According to OFR2, Au1 Y2 Zn1 (#225) (remark: doubtful) has a ⟨v<sub>F</sub>⟩ of 4.502 10⁵ m/s.

According to v2-sregTM, Ag1 La2 Sr1 (#99) (remark: doubtful) has a ⟨v<sub>F</sub>⟩ of 2.311 10⁵ m/s.

At the LDA+U level, TbTl3 (Pm-3m) (remark: not the ground state) shows a ⟨v<sub>F</sub>⟩ of 1.916 10⁵ m/s.

At the TM level, MgSc2Ir (P4/mmm) (remark: doubtful) shows a ⟨v<sub>F</sub>⟩ of 3.985 10⁵ m/s.

At the rSCAN level, hcp hafnium (remark: doubtful) shows a ⟨v<sub>F</sub>⟩ of 4.259 10⁵ m/s.

At the PBEsol level, Al1 Ti2 W1 (#225) shows a ⟨v<sub>F</sub>⟩ of 3.178 10⁵ m/s.

According to HISS, Ga1 Mg3 (#187) (remark: doubtful) has a ⟨v<sub>F</sub>⟩ of 10.11 10⁵ m/s.

According to OFR2, ordered Ba<sub>0.5</sub>Sr<sub>0.25</sub>Ca<sub>0.25</sub> (#216) (remark: doubtful) has a ⟨v<sub>F</sub>⟩ of 1.961 10⁵ m/s.

According to PBEsol, Pd1 Sr2 Zn1 (#160) (remark: doubtful) has a ⟨v<sub>F</sub>⟩ of 4.336 10⁵ m/s.

According to PBEsol, Sc2RuIn (P4/mmm) (remark: doubtful) has a ⟨v<sub>F</sub>⟩ of 5.356 10⁵ m/s.

At the HSEsol level, Cu1 Ru1 Zn2 (#166) shows a ⟨v<sub>F</sub>⟩ of 6.926 10⁵ m/s.

According to PBEsol, ordered PdIn<sub>0.5</sub>Al<sub>0.5</sub> (#123) (remark: doubtful) has a ⟨v<sub>F</sub>⟩ of 8.044 10⁵ m/s.

At the TM level, Al1 In1 N1 Sb1 (#156) (remark: doubtful) shows a ⟨v<sub>F</sub>⟩ of 4.053 10⁵ m/s.

At the AM05 level, Ag1 F2 Ni1 (#166) shows a ⟨v<sub>F</sub>⟩ of 2.213 10⁵ m/s and a maximum local spin moment of 1.579 μB.

At the OFR2 level, In1 Sn2 (#139) (remark: doubtful) shows a ⟨v<sub>F</sub>⟩ of 10.72 10⁵ m/s.

At the PBEsol level, hafnium nitride (#194) (remark: doubtful) shows a ⟨v<sub>F</sub>⟩ of 5.355 10⁵ m/s.